Calculated properties

Calculations on the step along [010] on the Al-terminated (100) surface of cubic RuAl [Pm-3m, No. 221] (unreconstructed, one layer high, from the vicinal (501) surface with terraces 14.9 Å wide, second lowest-energy edge termination in PBEsol at midway chemical potentials, whose least coordinated atom is Al with 8 neighbours, with 0.5 fewer Al atoms per period than the crystal and its terraces would have, for the Ru atom with 10 neighbours within 3.09 Å) with GGA-PBEsol yield an outward displacement from the bulk site (normal to the vicinal surface) of -0.04 Å, a mean change in its bond lengths from the bulk of -1.5 % and a centre of its occupied d states (relative to the Fermi level) of -1.96 eV.